Li$_2$CaMgBr$_6$ (space group R3) / SevenNet-l3i5 (machine-learned potential) / mean atomic volume: 26.9 Å³/atom
orthorhombic-I hafnium dioxide, +1.5% shear deformation between [001] and [010] / HSE / computed band gap E$_g$: 6.01 eV; vs measured: HfO2 (phase not stated): band gap 5.6 eV (approximate, gate dielectric)
RbNa2Au3BiP (space group R3m) / GGA-PBEsol (remark: doubtful: the gap is so narrow that the bands may be inverted) / CBM effective mass: 0.17 m₀
C2H4N4 (space group P21/c) / r2SCAN+rVV10 / computed band gap E$_g$: 5.19 eV